DFT results

| formula | symmetry | method | density ρ [g/cm^3] | energy of cohesion [eV atom⁻¹] |
|---|---|---|---|---|
| AlSe | P63/mmc | r²SCAN+rVV10 | 3.51 | 4.04 |